Computed values

* LaRu2Si2 (space group P4/nmm, no. 129): r2SCAN net magnetization 0.00 μB per atom
* B2MoV (space group Amm2, no. 38): r2SCAN net magnetization 0.00 μB per atom